Computed values

Formula & Symmetry & Case & Functional & Remark & Surface energy [J/m2] \\
\hline
GaRhLa & P-62m & (10-10) slab, 18.4 Å film & r2SCAN+SOC & doubtful: it includes the strain energy of another functional's geometry & 1.12 \\
CdS & R3m & (11-20) slab, 6.2 Å film & GGA-PBEsol & - & 0.43 \\